Simulation summary

GaPdRh2Sc4 in R-3m was studied in r2SCAN meta-GGA, where its field gradient Vzz (Rh) equals -0.33 ×10²¹ V/m², its field gradient's asymmetry (Rh) equals 0.00, its field gradient Vzz (Pd) equals -0.35 ×10²¹ V/m², its field gradient's asymmetry (Pd) equals 0.00, its quadrupole coupling size (Pd) equals 5.59 MHz and its highest NQR line (Pd) equals 1.68 MHz.